Computed values

- IrRu in No. 166, Ru-site Ag, on 1 of 16 sublattice sites: PBEsol ΔE_sub 1.42 eV
- GeO₄Si in No. 65, O-site F (next to 1 Ge and 2 Si), on 1 of 16 sublattice sites: SevenNet-0+D3(BJ) (machine-learned potential) ΔE_sub 0.81 eV